Relaxed structures from a DFT study of Au on Si's site next to Bi on Si's site in Si (Fd-3m)

They can include metastable forms, forms that only their symmetry keeps from distorting, and reference structures, such as a clean host or a free molecule. Many lattices were held, and may come from another functional. Learned potentials proposed many of the starting structures, and made any amorphous part.

A supercell with the defect (1 Au, 1 Bi and 214 Si atoms, charge +1, net moment 1 μB), relaxed in HSE06:
216
Lattice="16.3327 0 0 0 0 16.3327 0 -16.3327 0" pbc="T T T"
Si 6.128 -15.653 0.676
Si 11.567 -15.657 0.677
Si 0.696 -15.599 0.744
Si 3.406 -12.925 0.676
Si 8.844 -12.936 0.683
Si 14.29 -12.93 0.675
Si 0.677 -10.204 0.675
Si 6.121 -10.211 0.684
Si 11.56 -10.219 0.684
Si 3.4 -7.489 0.679
Si 8.833 -7.497 0.682
Si 14.272 -7.532 0.734
Si 0.674 -4.808 0.743
Si 6.123 -4.764 0.676
Si 11.525 -4.784 0.732
Si 3.457 -2.029 0.742
Si 8.853 -2.045 0.674
Si 14.25 -2.049 0.742
Si 4.768 -14.288 2.035
Si 10.206 -14.295 2.04
Si 2.042 -11.561 2.035
Si 7.485 -11.571 2.043
Si 12.924 -11.58 2.04
Si 10.202 -8.853 2.042
Si 4.761 -8.849 2.042
Si 7.476 -6.13 2.041
Si 7.494 -0.68 2.033
Si 15.647 -14.255 2.075
Si 15.652 -8.878 2.07
Si 2.049 -6.158 2.08
Si 12.918 -6.138 2.065
Si 4.798 -3.409 2.076
Si 10.177 -3.404 2.069
Si 15.652 -3.404 2.065
Si 2.045 -0.68 2.061
Si 12.898 -0.674 2.077
Si 8.846 -15.653 3.4
Si 3.413 -15.642 3.404
Si 14.287 -15.646 3.409
Si 0.682 -12.901 3.415
Si 6.125 -12.929 3.403
Si 11.563 -12.936 3.401
Si 3.403 -10.209 3.402
Si 8.843 -10.211 3.406
Si 14.28 -10.229 3.413
Si 0.676 -7.51 3.424
Si 6.121 -7.49 3.403
Si 11.556 -7.501 3.418
Si 3.41 -4.768 3.412
Si 8.824 -4.773 3.416
Si 14.284 -4.77 3.413
Si 0.682 -2.04 3.415
Si 6.152 -2.038 3.412
Si 11.546 -2.045 3.422
Si 2.049 -14.274 4.755
Si 7.489 -14.289 4.761
Si 12.925 -14.288 4.767
Si 4.766 -11.566 4.763
Si 10.207 -11.571 4.764
Si 15.649 -11.563 4.777
Si 2.045 -8.857 4.774
Si 12.923 -8.862 4.768
Si 7.483 -8.848 4.766
Si 4.767 -6.129 4.769
Si 10.195 -6.132 4.767
Si 15.65 -6.131 4.766
Si 2.047 -3.405 4.764
Si 7.488 -3.402 4.778
Si 12.92 -3.405 4.766
Si 4.781 -0.673 4.754
Si 10.198 -0.677 4.772
Si 15.651 -0.672 4.763
Si 11.566 -15.651 6.123
Si 0.685 -15.633 6.106
Si 6.133 -15.648 6.125
Si 3.407 -12.922 6.125
Si 8.846 -12.93 6.124
Si 14.282 -12.922 6.123
Si 0.681 -10.21 6.126
Si 6.123 -10.206 6.126
Si 11.563 -10.214 6.133
Si 3.405 -7.49 6.124
Si 8.84 -7.49 6.133
Si 14.284 -7.494 6.116
Si 0.682 -4.765 6.117
Si 6.132 -4.771 6.126
Si 11.557 -4.769 6.118
Si 3.419 -2.036 6.105
Si 8.846 -2.041 6.127
Si 14.288 -2.039 6.112
Si 2.064 -0.657 7.444
Si 4.773 -14.282 7.48
Si 10.21 -14.29 7.486
Si 15.661 -14.27 7.465
Si 2.047 -11.556 7.483
Si 7.486 -11.566 7.484
Si 12.925 -11.572 7.497
Si 15.641 -8.86 7.471
Si 4.764 -8.843 7.489
Si 10.205 -8.848 7.492
Si 2.04 -6.126 7.477
Si 7.487 -6.125 7.496
Si 12.916 -6.136 7.465
Si 4.782 -3.391 7.467
Si 10.195 -3.411 7.474
Si 15.649 -3.401 7.465
Si 7.501 -0.673 7.484
Si 12.93 -0.683 7.475
Si 3.411 -15.644 8.833
Si 14.288 -15.625 8.808
Si 0.68 -12.907 8.831
Si 6.128 -12.924 8.846
Si 8.844 -10.208 8.849
Si 0.68 -7.511 8.812
Si 11.568 -7.484 8.849
Si 3.427 -4.766 8.812
Si 14.279 -4.775 8.804
Si 0.701 -2.02 8.78
Si 6.147 -2.041 8.834
Si 11.546 -2.041 8.813
Si 8.857 -15.648 8.852
Si 11.565 -12.935 8.854
Si 3.404 -10.199 8.851
Si 14.286 -10.205 8.853
Si 6.122 -7.486 8.852
Si 8.853 -4.768 8.855
Si 15.634 -6.155 10.145
Si 2.073 -3.363 10.134
Si 12.901 -3.419 10.143
Si 15.693 -0.642 10.129
Si 2.057 -14.256 10.176
Si 7.491 -14.287 10.205
Si 12.939 -14.297 10.209
Si 4.769 -11.559 10.205
Si 10.21 -11.567 10.209
Si 15.652 -11.564 10.208
Si 2.031 -8.84 10.208
Si 7.487 -8.842 10.209
Si 12.93 -8.838 10.214
Si 4.759 -6.116 10.209
Si 10.219 -6.122 10.217
Si 7.491 -3.404 10.208
Si 4.796 -0.667 10.178
Si 10.216 -0.69 10.208
Si 0.666 -4.742 11.378
Si 14.315 -2.05 11.37
Si 0.683 -15.608 11.524
Si 3.446 -2.041 11.526
Si 11.608 -15.692 11.567
Si 6.135 -15.647 11.567
Si 3.409 -12.917 11.566
Si 8.861 -12.94 11.564
Si 14.292 -12.928 11.569
Si 0.676 -10.203 11.571
Si 6.119 -10.195 11.566
Si 11.569 -10.206 11.569
Si 8.85 -7.484 11.568
Si 14.291 -7.476 11.576
Si 3.363 -7.447 11.566
Si 6.126 -4.762 11.57
Si 11.583 -4.76 11.577
Si 8.852 -2.045 11.569
Au 15.349 -3.696 12.779
Si 2.164 -0.559 12.806
Si 4.786 -14.268 12.922
Si 10.23 -14.313 12.929
Si 15.659 -14.285 12.928
Si 2.042 -11.563 12.927
Si 7.489 -11.571 12.923
Si 12.928 -11.568 12.929
Si 10.19 -8.864 12.928
Si 4.742 -8.826 12.927
Si 15.644 -8.844 12.93
Si 7.487 -6.125 12.928
Si 1.961 -6.049 12.922
Si 4.77 -3.396 12.932
Si 10.21 -3.409 12.928
Si 13.007 -0.761 12.919
Si 7.495 -0.679 12.925
Si 12.91 -6.144 12.951
Si 8.856 -15.657 14.289
Si 3.438 -15.618 14.299
Si 14.274 -15.636 14.279
Si 0.68 -12.922 14.289
Si 6.137 -12.921 14.294
Si 11.561 -12.924 14.287
Si 3.397 -10.2 14.289
Si 8.838 -10.22 14.294
Si 14.286 -10.207 14.292
Si 0.659 -7.471 14.287
Si 6.131 -7.494 14.285
Si 11.54 -7.515 14.303
Si 3.419 -4.782 14.282
Si 8.847 -4.767 14.291
Bi 0.628 -2.093 14.305
Si 11.586 -2.065 14.285
Si 6.137 -2.041 14.288
Si 14.17 -4.891 14.48
Si 2.038 -14.284 15.649
Si 7.491 -14.295 15.649
Si 12.912 -14.281 15.647
Si 4.765 -11.562 15.646
Si 15.648 -11.565 15.649
Si 7.479 -8.859 15.649
Si 2.034 -8.835 15.644
Si 4.775 -6.144 15.648
Si 4.773 -0.688 15.648
Si 10.222 -0.69 15.641
Si 10.198 -11.575 15.653
Si 12.922 -8.858 15.66
Si 15.648 -6.183 15.729
Si 10.195 -6.133 15.659
Si 7.489 -3.406 15.652
Si 12.876 -3.408 15.726
Si 2.186 -3.524 15.826
Si 15.532 -0.534 15.825
